First-principles data

Formula	Space group	Method	V/N [Å^3/atom]
ordered PtTeSe₀.₅S₀.₅	Pm	PET-OMat-S (machine-learned potential)	22.9